Simulation summary

* Sr2ZrGeO6 (Fm-3m): HSE06@PBE calculated smallest direct gap 6.341 eV
* Ga2PAs (F-43m): PBE0@PBE calculated smallest direct gap 2.549 eV [expt.: GaP0.5As0.5 (alloy, F-43m): smallest direct gap = 2.04 eV (polycrystal, 1e+17 carriers per cm³, 300 K, electroreflectance)]